With r²SCAN+rVV10, we obtain for TlLaBr (P-3m1) a conduction-band density-of-states effective mass of 1.9 m0, a CB effective density of states at room temperature of 6.3e+19 cm⁻³, an energy distance from the lowest conduction band to the next of 0.64 eV, a hole mass of 0.76 m0, a DOS effective mass m*_DOS (holes) of 0.70 m0 and a valence-band effective DOS at room temperature of 1.5e+19 cm⁻³.
Calculations on AmZrF6 (Cmme) with r2SCAN meta-GGA yield a conduction-band density-of-states effective mass of 13 m0, a CB effective density of states at room temperature of 1.1e+21 cm⁻³, a gap to the next-higher conduction band in the same spin channel of 0.00 eV, an exchange splitting between the conduction band minima of the two spin channels of 0.02 eV, a DOS effective mass m*_DOS (holes) of 31 m0 and a valence-band effective DOS at room temperature of 4.4e+21 cm⁻³.
With r²SCAN+rVV10, we obtain for Ba2Mg2P3 (C2/m) a conduction-band density-of-states effective mass of 1.4 m0, a CB effective density of states at room temperature of 4.2e+19 cm⁻³, an energy distance from the lowest conduction band to the next of 0.29 eV, a hole mass of 0.89 m0, a DOS effective mass m*_DOS (holes) of 1.4 m0 and a valence-band effective DOS at room temperature of 4.3e+19 cm⁻³.
Calculations on MgSe2O5 (Pbcn) with r2SCAN meta-GGA yield a conduction-band density-of-states effective mass of 1.4 m0, a CB effective density of states at room temperature of 4e+19 cm⁻³, an energy distance from the lowest conduction band to the next of 0.45 eV, a hole mass of 1.3 m0, a DOS effective mass m*_DOS (holes) of 1.8 m0 and a valence-band effective DOS at room temperature of 5.9e+19 cm⁻³.
Calculations on RbPSe2S (Immm) with r²SCAN+rVV10 yield a conduction-band density-of-states effective mass of 2.1 m0, a CB effective density of states at room temperature of 7.7e+19 cm⁻³, an energy distance from the lowest conduction band to the next of 0.28 eV, a hole mass of 0.87 m0, a DOS effective mass m*_DOS (holes) of 2.9 m0 and a valence-band effective DOS at room temperature of 1.2e+20 cm⁻³.
With r²SCAN+U, we obtain for Eu2NbVO6 (P21/c) a conduction-band density-of-states effective mass of 10 m0, a CB effective density of states at room temperature of 7.9e+20 cm⁻³, a gap to the next-higher conduction band in the same spin channel of 0.68 eV, a hole mass of 40 m0, a DOS effective mass m*_DOS (holes) of 19 m0 and a valence-band effective DOS at room temperature of 2.1e+21 cm⁻³.
Calculations on Na6Mn3Br14 (P3) with r²SCAN+U+rVV10 yield a conduction-band density-of-states effective mass of 10 m0, a CB effective density of states at room temperature of 8.4e+20 cm⁻³, a gap to the next-higher conduction band in the same spin channel of 0.00 eV, an exchange splitting between the conduction band minima of the two spin channels of 2.27 eV, a hole mass of 7.3 m0 and a DOS effective mass m*_DOS (holes) of 5.8 m0.
With r²SCAN+rVV10, we obtain for C12H20BPSi (P21) a conduction-band density-of-states effective mass of 4.2 m0, a CB effective density of states at room temperature of 2.2e+20 cm⁻³, an energy distance from the lowest conduction band to the next of 0.09 eV, a hole mass of 4.2 m0, a DOS effective mass m*_DOS (holes) of 4.0 m0 and a valence-band effective DOS at room temperature of 2e+20 cm⁻³.
Calculations on Yb2Co(SO4)2(TeO3)2 (P-1) with r²SCAN+U yield a conduction-band density-of-states effective mass of 12 m0, a CB effective density of states at room temperature of 1e+21 cm⁻³, a gap to the next-higher conduction band in the same spin channel of 0.00 eV, an exchange splitting between the conduction band minima of the two spin channels of 3.37 eV, a hole mass of 9.5 m0 and a DOS effective mass m*_DOS (holes) of 6.2 m0.
Calculations on Rb2MgZn2S4 (C2/m) with r2SCAN meta-GGA yield a conduction-band density-of-states effective mass of 0.28 m0, a CB effective density of states at room temperature of 3.8e+18 cm⁻³, an energy distance from the lowest conduction band to the next of 0.63 eV, a hole mass of 1.7 m0, a DOS effective mass m*_DOS (holes) of 6.6 m0 and a valence-band effective DOS at room temperature of 4.2e+20 cm⁻³.
Calculations on CsK2Bi2Br9 (P321) with r²SCAN+rVV10 yield a conduction-band density-of-states effective mass of 0.66 m0, a CB effective density of states at room temperature of 1.4e+19 cm⁻³, an energy distance from the lowest conduction band to the next of 0.26 eV, a hole mass of 1.1 m0, a DOS effective mass m*_DOS (holes) of 2.6 m0 and a valence-band effective DOS at room temperature of 1.1e+20 cm⁻³.
With r2SCAN meta-GGA, we obtain for PrBS3 (Pna21) a conduction-band density-of-states effective mass of 7.4 m0, a CB effective density of states at room temperature of 5.1e+20 cm⁻³, an energy distance from the lowest conduction band to the next of 0.00 eV, a hole mass of 2.7 m0, a DOS effective mass m*_DOS (holes) of 5.3 m0 and a valence-band effective DOS at room temperature of 3.1e+20 cm⁻³.